{"compound": "hexagonal La2O3", "space_group": "P-3m1", "system": "O interstitial, charge -1, spin 1/2, about C2h symmetry", "method": "r2SCAN on HSE06 geometries", "remark": "this charge is never the stable one", "integrated spin density summed over all La sites [electrons]": -0.01, "integrated spin density summed over all O sites [electrons]": 1.01}